Simulation summary

Fe$_{4}$Si$_{7}$Ge (space group Imm2, #44) by AM05 (remark: doubtful: it includes the strain energy of another functional's geometry) → energy of mixing from FeGe2 and FeSi2 in the P42/mnm structure 8.140 meV/atom